formula & space group & theory & energy of formation [eV/atom] & observed \\
\hline
K3DyAs2S8 & C2/c & HSE06+D3 & -1.1 & - \\
Na4CoO3 & Cc & r²SCAN+U & -1.4 & - \\
Sr2MgAl7 & P-4m2 & r²SCAN & -0.2 & - \\
LiGaW₂O₈ & P2/c & HSE06+D3 & -2.1 & - \\
LaCoGe & P4/nmm & r²SCAN & -0.6 & - \\
PbZrO3 & Amm2 & r²SCAN & -2.7 & - \\
CaHfPt₂ & Fm3̄m & r²SCAN & -0.9 & - \\
Cd₂ZnS₃ & Cmc2₁ & HSE & -0.8 & - \\
defect chalcopyrite MnGa₂S₄ & - & r²SCAN & -0.9 & - \\
La₆N₅ & C2/m & r²SCAN & -1.4 & - \\
Ni₃Sb & Pmmn & r²SCAN & -0.1 & formation enthalpy = -75.3 kJ/mol, or -0.195 eV/atom (δ) \\
CsSbS₂ & P2₁/c & r²SCAN & -0.9 & - \\